Within r2SCAN+D3(BJ), CaMgTi4O10 (Amm2) (ε_[001] = +0.5%, uniaxial) (remark: doubtful) is found to have a CBM effective mass of 1.34 m_e.
PtCo4Pd (P3m1) was studied in r2SCAN meta-GGA, where its total magnetic moment per atom equals 1.4 μB/atom.
V2Co3NiSi6 (R3m) was studied in r2SCAN meta-GGA, where its mean atomic volume equals 13 Å3/atom.
Within TM, Pb3As2O8 (C2/m) (remark: doubtful: it includes the strain energy of another functional's geometry) is found to have an E_form of -1.4 eV/atom. In the lab, Pb3As2O8 (P21/c) shows a formation enthalpy of -1780.2 kJ/mol (298 K).